Mg2Cd3S3Se2 (space group R3m) by r²SCAN+D4 => calculated lowest direct bandgap 1.462 eV
K2Ag2SeTe (space group P-6m2) by MACE-MPA-0 (machine-learned potential) => lowest zone-center optical phonon frequency (negative if imaginary) 32.55 1/cm
TaNb3Rh4In2 (space group Amm2) by PET-OMat-S (machine-learned potential) => polycrystalline shear wave velocity 1.773 km s⁻¹, Debye temperature (elastic) 231.0 K
Na3H2At (space group I4/mmm), (001)-plane biaxial strain: -1% by rev-vdW-DF2 => volume per atom 21 Å^3/atom
Hg2SiTe4 (space group I-42m) by DFT (LDA) => Debye temperature (elastic) 147.0 K
InGa5As3Sb3 (space group P3m1), (0001)-plane biaxial strain: +0.8% by DFT (r2SCAN) => volume per atom 27 Å^3/atom
MnFe2Sn (space group Fm-3m) by SevenNet-l3i5 (machine-learned potential) (remark: not the ground state) => B_0 140 GPa
LaYCuZn (space group F-43m) by PET-MAD-S 1.6 (machine-learned potential) => volume per atom 23 Å^3/atom
CaAl2Si2-type BaCd2As2 by PET-OMat-S (machine-learned potential) => volume per atom 28 Å^3/atom
ordered HfAs0.5P0.5 (space group R3m) by hybrid DFT (HSE06) (remark: doubtful: it includes the strain energy of another functional's geometry) => enthalpy of formation -1.3 eV per atom
MoSTe (space group Cm) by r²SCAN+D3(BJ) => lowest zone-center optical phonon frequency (negative if imaginary) 81.64 1/cm
Te (space group P3_121), P = 1.5 GPa by DFT-PBEsol (remark: doubtful: two programs disagree under PBEsol) => linear thermal expansion coefficient parallel to the c axis at 300 K 4.675 ×10⁻⁶ K⁻¹; vs measured: Te (A8, P3121) at ambient pressure: linear thermal expansion coefficient = -1.6 10⁻⁶/K (along c)
LaYRu2Co2B4 (space group C222), under uniaxial strain of +1.5% in the [100] direction by hybrid DFT (HSE06) => calculated VBM–CBM gap 0.0 eV
V2Pt (space group Fmmm), with the lattice vectors of V2Ni by hybrid DFT (HSE06) => lowest zone-center optical phonon frequency (negative if imaginary) 106.6 1/cm
Ba2CrSbSO5 (space group I4mm) by AM05 => magnetic moment per atom 0.3 μB/atom
SrAlO3 (space group Pm-3m) by DFT-PBEsol => lowest zone-center optical phonon frequency (negative if imaginary) 194.8 1/cm
GaAl5P6 (space group Pmm2), on the lattice of GaAl5As6 by DFT (r2SCAN) => calculated lowest direct bandgap 2.075 eV
RbMgCsF4 (space group I4mm) by DFT (r2SCAN) => density ρ 4.335 g/cc, mean nearest-neighbour (NN) spacing 2.264 angstrom, cell parameter a 4.117 angstrom, c-axis length 14.40 angstrom, average of the 9 shortest interatomic distances from the Cs site 2.992 angstrom
CaIr2As2 (space group I4/mmm) by DFT (r2SCAN) (remark: without LO-TO splitting) => maximum zone-center phonon frequency (no LO-TO splitting) 269 1/cm
EuIr2Ge2 (space group I4/mmm), with the lattice vectors of CaIr2Ge2 by DFT-PBEsol => magnetic moment per atom 1.4 μB/atom
Li3Sb (space group Fm-3m), +2% biaxial strain in the (001) plane by PBEsol on HSE06 bands+SOC (remark: doubtful: the differences between the cells may be largely numerical noise or rounding) => hole mobility at 300 K averaged over x, y and z 99.36 cm²/(V s), mean in-plane hole mobility at 300 K (plane of strain) 100.5 cm²/(V s), μ_h (300 K, perpendicular to the strained plane) 97.04 cm²/(V s)
KHI2 (space group I4/mcm), (001)-plane biaxial strain: +1.5% by vdW-DF3-opt1 => lowest zone-center optical phonon frequency (negative if imaginary) 30.69 1/cm
Ba2BiNbO6 (space group C2/m) by DFT (r2SCAN) => enthalpy of formation -2.7 eV per atom
Sc2Mn2Al (space group Immm) by MACE-MPA-0 (machine-learned potential) (remark: without LO-TO splitting) => maximum zone-center phonon frequency (no LO-TO splitting) 275 1/cm